Calculations on the gas-phase dissociation MnMe2 → MnMe + CH3 with CCSD(T)//ωB97X-D3(BJ) (remark: not checked against measurements; a ground state's spin is unsure) yield a bond dissociation energy at 0 K of 2.76 eV.
With B2GP-PLYP-D3(BJ)//ωB97X-D3(BJ), we obtain for bond scission in a free Cd(OH)2 molecule to form Cd(OH) and OH (remark: not checked against measurements) a bond dissociation energy at 0 K of 3.46 eV.
With CCSD(T)//ωB97X-D3(BJ), we obtain for bond scission in a free RhCl2(OH) molecule to form RhCl2 and OH (remark: not checked against measurements; some of this molecule's thresholds have a large triples correction; a ground state's spin is unsure) a bond dissociation energy at 0 K of 2.30 eV.
With r2SCAN-D4//ωB97X-D3(BJ), we obtain for SiCl3(NiPr2) → SiCl2(NiPr2) + Cl (gas phase) (remark: not checked against measurements) a bond dissociation energy at 0 K of 4.61 eV.